DFT results

Within scalar-relativistic PBE0, an isolated pair of neutral N and Pd atoms (lowest electronic state found, classical scattering by the repulsive part of the potential, by centre-of-mass energy) (remark: not checked against measurements) is found to have a momentum-transfer cross section at 100 eV of 2.45 Å², a momentum-transfer cross section at 300 eV of 1.51 Å², a momentum-transfer cross section at 1000 eV of 0.771 Å² and a momentum-transfer cross section at 3000 eV of 0.345 Å². Within harmonic transition-state theory on RPBE//rev-vdW-DF2, the step IrCl* + H* → Ir* + HCl* on the Al/Ir-terminated IrAl(110) surface is found to have a log10 of the site-normalized forward rate constant in s⁻¹ at unit coverages, 200 °C of -6.6, a log10 of the site-normalized forward rate constant in s⁻¹ at unit coverages, 300 °C of -3.1, a log10 of the site-normalized forward rate constant in s⁻¹ at unit coverages, 400 °C of -0.6 and a lg(k_rev/s⁻¹) at 300 °C, site-normalised, unit coverages of 12.2. H at the coincidence interface of Ir(111) with bcc Ta(110) (one solute atom per 0.77 nm², matched at 6:5 surface cells, rotated by 19.5°, Ta strained by 0.8% and -1.3%) was studied in PBEsol (remark: the same calculation in r2SCAN missed its lab check; an idealized interface, with no sites tried inside the Ta; the conductor would break within itself first), where its ΔW_sep per solute atom (Rice-Wang), solute on the Ta fracture surface, negative for embrittlement equals -0.73 eV. gaseous InMe(acac)⁻ (singlet, anion of: (acetylacetonato)(methyl)indium) was studied in ωB97X-D3(BJ), where its distance from the indium centre to a ligand carbon atom equals 2.275 Å, its shortest center-to-ligand In-O distance equals 2.463 Å, its largest In–O separation between centre and ligand equals 2.468 Å, its θ(C–In–O) equals 87 ° and its angle between two In–O bonds equals 74 °. Be on W's site in amorphous W2N (mean over sites) was studied in PBEsol on r2SCAN geometries (remark: not checked against measurements; a learned potential made the glass), where its E_f of the substitutional defect relative to bulk Be and bulk W equals 0.03 eV. Within transition-state theory on rev-vdW-DF2//r2SCAN+rVV10 (no better than guessing on published processes), the initial uptake of MoCl5 after the inhibitor butylphosphonic acid (100 Pa; a full layer wherever it stays) on bare Cu(111) versus amorphous SiO2 with 4.1 OH per nm² (precursor at 10 Pa) (remark: this method missed its lab check on sticking probabilities; first steps on ideal surfaces, not a film's selectivity; one patch of a glass that a learned potential made; the limits are for a further step that takes 1 s or no time; the slab has a lower form; this approach missed its lab check on selectivity; uptake on Cu(111) is rough; uptake on SiO2 is rough) is found to have a lower bound on log10(r_uptake on Cu(111) / r_uptake on SiO2) at 250 °C of -28.3, a lower bound on log10(r_uptake on Cu(111) / r_uptake on SiO2) at 400 °C of -22.3, an upper bound for the uptake rate on Cu(111) relative to that on SiO2, as log10, at 250 °C of -25.0 and an upper bound for the uptake rate on Cu(111) relative to that on SiO2, as log10, at 400 °C of -19.4. a freestanding (110) film of cubic-phase CeO2 (fluorite, space group Fm-3m) with a thickness of 8 cation layers (H2O adsorbed on both faces, 6 per 42 Å² on each) was studied in r2SCAN on r2SCAN+rVV10 geometries (remark: not checked against measurements; some molecules are loosely bound and turn easily; sensitive to the arrangement of H), where its magnitude of the vacuum potential step across the slab equals 0.00 eV. a two-atom system of uncharged Ca and Re in free space (lowest state found, positive when the dipole vector (− to +) points toward Re) was studied in scalar-relativistic r2SCAN, where its dipole moment at R = 1.3 Å equals -0.22 D, its dipole moment at R = 1.4 Å equals -0.93 D, its dipole moment at R = 1.5 Å equals -1.66 D, its dipole moment at R = 1.6 Å equals -2.41 D, its dipole moment at R = 1.8 Å equals -5.52 D and its dipole moment at R = 2 Å equals -5.60 D. V_O–H complex near the a-HfO2/a-InGaZnO4 interface (within non-crystalline HfO2, 1.9 Å from interface no. 1) was studied in HSE06 (remark: one site in one model; includes a wider rearrangement of the stack; a lower structure may be missing; the passivant doesn't stay bonded at the defect; not checked against measurements), where its E_B, positive when bound, relative to interstitial H 5.6 Å deep in amorphous HfO2, E_F = E_VBM of amorphous InGaZnO4 equals 0.99 eV and its E_b (positive if bound) vs. interstitial H 5.6 Å into amorphous HfO2, E_F at the conduction band minimum of amorphous InGaZnO4 equals 0.99 eV. Within r2SCAN, an O atom (bonded to 2 In and 2 Zn; to 2 In and 1 Zn without the defect; 3.43 Å from the defect) at interstitial H (charge -1; as a hydroxyl; nearest metals Zn at 2.1 Å, In at 2.4 Å, Zn at 2.5 Å, Zn at 2.6 Å and Zn at 2.9 Å) in amorphous multicomponent oxide with In, Ga and Zn cations in a mole ratio of 5:1:6 (remark: not checked against measurements; a learned potential made the glass; the structure isn't a minimum in HSE06; it may ionize in a larger cell; metals trap two of the electrons, and in HSE06 such forms are almost never as stable as charge +1; includes a lasting rearrangement of the glass; without the cell's charged background, about 0.2 eV higher per unit of positive charge; with the core hole its sign may differ) is found to have a ΔE_B(O 1s, initial state) with respect to the pristine-film O average of -0.28 eV and a defect-induced initial-state shift in the O 1s binding energy of the same atom of -0.20 eV. the GeCl3 + CH3Cl abstraction channel of the gas-phase GeCl4 + CH3 reaction was studied in transition-state theory with Eckart tunneling on ωB97M-V//ωB97X-D3(BJ), where its log10(k_∞/cm³ molecule⁻¹ s⁻¹) at 100 °C equals -22.8, its log10(k_∞/cm³ molecule⁻¹ s⁻¹) at 200 °C equals -20.6, its log10(k_∞/cm³ molecule⁻¹ s⁻¹) at 300 °C equals -19.2 and its log10(k_∞/cm³ molecule⁻¹ s⁻¹) at 400 °C equals -18.2. A defect pair of a substitutional zinc atom and a substitutional germanium atom (ZnSi–GeSi) in silicon-I (charge +1, spin 3/2, about C3v symmetry, nucleus: Si with 3 Si at 2.35 to 2.36 Å and 1 Ge at 2.39 Å, 3.95 Å from the atom with the most spin, mean of 3 alike) was studied in HSE06 (remark: the ground state is unsure; probably depends on the cell's size; sensitive to the k-mesh), where its Voronoi spin population of the atom equals 0.043 electrons, its N_p↑ − N_p↓ in the atom's PAW sphere equals 0.016 electrons and its d-orbital spin population in the atom's PAW sphere equals 0.003 electrons.